Simulation summary

ZB GaAs, Mn<sub>Ga</sub> defect, -1 charge state with 5 unpaired e⁻ by DFT (PBEsol) → on-site force constant of Mn (in any direction) 8.3 eV/Å²